NaCuC2 (110) (space group P4/mmm), film 10.5 angstroms in thickness
functional: r2SCAN+rVV10
electron affinity: 3.81 eV

Ba2Se3 (110) (space group I4_1md), film 10.7 angstroms in thickness
functional: HSE06
electron affinity: 3.20 eV

ordered AuBr0.5I0.5 (space group P4_2cm), 2D sheet, 4 monolayers
functional: HISS
remark: doubtful
electron affinity: 2.65 eV

La2CoAlO6 (space group R-3), (11-20) surface, 8.0 Å film
functional: r2SCAN+rVV10
electron affinity: 4.52 eV